Calculated properties

Cu2ZnSnTe2Se2 (C2) by HSE06 => valence-band N_v*K* at the HSE06 level 1.0, smallest principal hole effective mass (HSE06) 0.34 m0, HSE06-calculated hole mass m_h along the highest-mass direction 0.83 m0, minimum vertical separation between the two highest valence bands near the VBM (HSE06) 0.05 eV, assured valence-band Fermi surface complexity factor N_v*K* from HSE06 1.0, assured HSE06 hole DOS effective mass 0.50 m0
SrCu2GeSe4 (Ama2) by HSE06 => valence-band N_v*K* at the HSE06 level 2.3, smallest principal hole effective mass (HSE06) 0.39 m0, HSE06-calculated hole mass m_h along the highest-mass direction 3.05 m0, minimum vertical separation between the two highest valence bands near the VBM (HSE06) 0.11 eV, assured valence-band Fermi surface complexity factor N_v*K* from HSE06 0.5, assured HSE06 hole DOS effective mass 0.89 m0
Ag2CdSiTe4 (I-42m) by HSE06 => valence-band N_v*K* at the HSE06 level 0.8, smallest principal hole effective mass (HSE06) 0.39 m0, HSE06-calculated hole mass m_h along the highest-mass direction 0.52 m0, minimum vertical separation between the two highest valence bands near the VBM (HSE06) 0.09 eV, assured valence-band Fermi surface complexity factor N_v*K* from HSE06 0.8, assured HSE06 hole DOS effective mass 0.36 m0
Ga4SnSb2Se (I-42m) by HSE06 => valence-band N_v*K* at the HSE06 level 1.1, smallest principal hole effective mass (HSE06) 0.26 m0, HSE06-calculated hole mass m_h along the highest-mass direction 0.45 m0, minimum vertical separation between the two highest valence bands near the VBM (HSE06) 0.06 eV, assured valence-band Fermi surface complexity factor N_v*K* from HSE06 1.1, assured HSE06 hole DOS effective mass 0.37 m0
Cu2ZnSnS4 (Pmn21) by HSE06 => valence-band N_v*K* at the HSE06 level 1.4, smallest principal hole effective mass (HSE06) 0.44 m0, HSE06-calculated hole mass m_h along the highest-mass direction 2.27 m0, minimum vertical separation between the two highest valence bands near the VBM (HSE06) 0.07 eV, assured valence-band Fermi surface complexity factor N_v*K* from HSE06 1.4, assured HSE06 hole DOS effective mass 1.11 m0
SrZn2As2 (P-3m1) by HSE06 => valence-band N_v*K* at the HSE06 level 0.9, smallest principal hole effective mass (HSE06) 0.26 m0, HSE06-calculated hole mass m_h along the highest-mass direction 0.59 m0, minimum vertical separation between the two highest valence bands near the VBM (HSE06) 0.08 eV, assured valence-band Fermi surface complexity factor N_v*K* from HSE06 0.9, assured HSE06 hole DOS effective mass 0.29 m0
YZnAsO (P4/nmm) by HSE06 => valence-band N_v*K* at the HSE06 level 2.0, smallest principal hole effective mass (HSE06) 0.32 m0, HSE06-calculated hole mass m_h along the highest-mass direction 2.12 m0, minimum vertical separation between the two highest valence bands near the VBM (HSE06) 0.16 eV, assured valence-band Fermi surface complexity factor N_v*K* from HSE06 2.0, assured HSE06 hole DOS effective mass 0.70 m0
SrBe3O4 (P-62c) by HSE06 => valence-band N_v*K* at the HSE06 level 1.5, smallest principal hole effective mass (HSE06) 1.07 m0, HSE06-calculated hole mass m_h along the highest-mass direction 3.12 m0, minimum vertical separation between the two highest valence bands near the VBM (HSE06) 0.02 eV, assured valence-band Fermi surface complexity factor N_v*K* from HSE06 1.5, assured HSE06 hole DOS effective mass 2.43 m0
Ag2HgGeTe3S (Cm) by HSE06 => valence-band N_v*K* at the HSE06 level 1.2, smallest principal hole effective mass (HSE06) 0.16 m0, HSE06-calculated hole mass m_h along the highest-mass direction 1.00 m0, minimum vertical separation between the two highest valence bands near the VBM (HSE06) 0.16 eV, assured valence-band Fermi surface complexity factor N_v*K* from HSE06 1.2, assured HSE06 hole DOS effective mass 0.37 m0
wurtz-stannite Ag2CdGeS4 by HSE06 => valence-band N_v*K* at the HSE06 level 1.4, smallest principal hole effective mass (HSE06) 0.42 m0, HSE06-calculated hole mass m_h along the highest-mass direction 2.09 m0, minimum vertical separation between the two highest valence bands near the VBM (HSE06) 0.05 eV, assured valence-band Fermi surface complexity factor N_v*K* from HSE06 1.4, assured HSE06 hole DOS effective mass 1.12 m0
cubic AlN (F-43m) by HSE06 => valence-band N_v*K* at the HSE06 level 10.9, smallest principal hole effective mass (HSE06) 1.37 m0, HSE06-calculated hole mass m_h along the highest-mass direction 1.37 m0, minimum vertical separation between the two highest valence bands near the VBM (HSE06) 0.00 eV, assured valence-band Fermi surface complexity factor N_v*K* from HSE06 6.9, assured HSE06 hole DOS effective mass 5.04 m0
DyAgTe2 (P-42_1m) by HSE06 (remark: without spin-orbit coupling) => valence-band N_v*K* at the HSE06 level 1.0, smallest principal hole effective mass (HSE06) 0.34 m0, HSE06-calculated hole mass m_h along the highest-mass direction 0.46 m0, minimum vertical separation between the two highest valence bands near the VBM (HSE06) 0.15 eV, assured valence-band Fermi surface complexity factor N_v*K* from HSE06 1.0, assured HSE06 hole DOS effective mass 0.40 m0
Ag2Al2Te3Se (C2) by HSE06 => valence-band N_v*K* at the HSE06 level 0.9, smallest principal hole effective mass (HSE06) 0.31 m0, HSE06-calculated hole mass m_h along the highest-mass direction 0.90 m0, minimum vertical separation between the two highest valence bands near the VBM (HSE06) 0.12 eV, assured valence-band Fermi surface complexity factor N_v*K* from HSE06 0.9, assured HSE06 hole DOS effective mass 0.50 m0
BaCu2Te2 (Pnma) by HSE06 => valence-band N_v*K* at the HSE06 level 1.0, smallest principal hole effective mass (HSE06) 0.25 m0, HSE06-calculated hole mass m_h along the highest-mass direction 0.85 m0, minimum vertical separation between the two highest valence bands near the VBM (HSE06) 0.14 eV, assured valence-band Fermi surface complexity factor N_v*K* from HSE06 1.0, assured HSE06 hole DOS effective mass 0.44 m0
In7AlSb8 (F-43m) by HSE06 => valence-band N_v*K* at the HSE06 level 1.8, smallest principal hole effective mass (HSE06) 0.36 m0, HSE06-calculated hole mass m_h along the highest-mass direction 0.36 m0, minimum vertical separation between the two highest valence bands near the VBM (HSE06) 0.00 eV, assured valence-band Fermi surface complexity factor N_v*K* from HSE06 1.8, assured HSE06 hole DOS effective mass 0.53 m0
stannite Cu2CdSiTe4 (I-42m) by HSE06 => valence-band N_v*K* at the HSE06 level 1.8, smallest principal hole effective mass (HSE06) 0.38 m0, HSE06-calculated hole mass m_h along the highest-mass direction 0.42 m0, minimum vertical separation between the two highest valence bands near the VBM (HSE06) 0.01 eV, assured valence-band Fermi surface complexity factor N_v*K* from HSE06 1.8, assured HSE06 hole DOS effective mass 0.60 m0
DyWB4 (Pbam) by HSE06 (remark: without spin-orbit coupling) => valence-band N_v*K* at the HSE06 level 5.3, smallest principal hole effective mass (HSE06) 0.15 m0, HSE06-calculated hole mass m_h along the highest-mass direction 1.91 m0, minimum vertical separation between the two highest valence bands near the VBM (HSE06) 0.00 eV, assured valence-band Fermi surface complexity factor N_v*K* from HSE06 5.3, assured HSE06 hole DOS effective mass 1.12 m0
CdSiP2 (I-42d) by HSE06 => valence-band N_v*K* at the HSE06 level 1.0, smallest principal hole effective mass (HSE06) 0.32 m0, HSE06-calculated hole mass m_h along the highest-mass direction 0.56 m0, minimum vertical separation between the two highest valence bands near the VBM (HSE06) 0.19 eV, assured valence-band Fermi surface complexity factor N_v*K* from HSE06 0.9, assured HSE06 hole DOS effective mass 0.43 m0
Ga5P3Te3 (Pmm2) by HSE06 => valence-band N_v*K* at the HSE06 level 2.5, smallest principal hole effective mass (HSE06) 0.17 m0, HSE06-calculated hole mass m_h along the highest-mass direction 44.02 m0, minimum vertical separation between the two highest valence bands near the VBM (HSE06) 1.14 eV, assured valence-band Fermi surface complexity factor N_v*K* from HSE06 2.5, assured HSE06 hole DOS effective mass 0.74 m0
ZnAlAsSe (Pmn2_1) by HSE06 => valence-band N_v*K* at the HSE06 level 1.6, smallest principal hole effective mass (HSE06) 0.22 m0, HSE06-calculated hole mass m_h along the highest-mass direction 2.99 m0, minimum vertical separation between the two highest valence bands near the VBM (HSE06) 0.04 eV, assured valence-band Fermi surface complexity factor N_v*K* from HSE06 1.6, assured HSE06 hole DOS effective mass 0.65 m0
Be2SnSiAs4 (I-4) by HSE06 => valence-band N_v*K* at the HSE06 level 0.8, smallest principal hole effective mass (HSE06) 0.29 m0, HSE06-calculated hole mass m_h along the highest-mass direction 0.39 m0, minimum vertical separation between the two highest valence bands near the VBM (HSE06) 0.10 eV, assured valence-band Fermi surface complexity factor N_v*K* from HSE06 0.8, assured HSE06 hole DOS effective mass 0.28 m0
HgInAsSe (R3m) by HSE06 => valence-band N_v*K* at the HSE06 level 1.0, smallest principal hole effective mass (HSE06) 0.26 m0, HSE06-calculated hole mass m_h along the highest-mass direction 0.88 m0, minimum vertical separation between the two highest valence bands near the VBM (HSE06) 0.09 eV, assured valence-band Fermi surface complexity factor N_v*K* from HSE06 1.0, assured HSE06 hole DOS effective mass 0.33 m0
Cd2Ge2AsP3 (C2) by HSE06 => valence-band N_v*K* at the HSE06 level 1.1, smallest principal hole effective mass (HSE06) 0.18 m0, HSE06-calculated hole mass m_h along the highest-mass direction 0.51 m0, minimum vertical separation between the two highest valence bands near the VBM (HSE06) 0.17 eV, assured valence-band Fermi surface complexity factor N_v*K* from HSE06 1.1, assured HSE06 hole DOS effective mass 0.32 m0
Hg2ZnTe3 (Cc) by HSE06 => valence-band N_v*K* at the HSE06 level 1.4, smallest principal hole effective mass (HSE06) 0.41 m0, HSE06-calculated hole mass m_h along the highest-mass direction 0.48 m0, minimum vertical separation between the two highest valence bands near the VBM (HSE06) 0.01 eV, assured valence-band Fermi surface complexity factor N_v*K* from HSE06 1.4, assured HSE06 hole DOS effective mass 0.56 m0